First-principles data

With r2SCAN+rVV10, we obtain for rock salt NaBr a bulk modulus K of 24 GPa. Measurements on it find a bulk modulus of 19.9 GPa (298 K). Calculations on SrAuIn (space group P-6m2) with r2SCAN yield a Fermi-level density of states g(E$_{F}$) in the presence of SOC of 0.52 per eV per atom.